Calculated properties

In experiments on PbBi2Nb2O9 (Cmc21), the band gap is 2.88 eV (Aurivillius, undoped, single-phase).
Q: What does HSE06 give for Aurivillius-phase lead bismuth niobate [Cmc21]?
A: The calculated band gap is 3.43 eV.

Q: What does r2SCAN+rVV10 give for Pm-3m CoAl(110) on Pnma NiSi(001)?
A: The work of interfacial separation is 3.54 J m⁻², the shortest interatomic distance across the interface is 2.23 angstrom and the work function difference (CoAl minus NiSi) is 0.412 eV.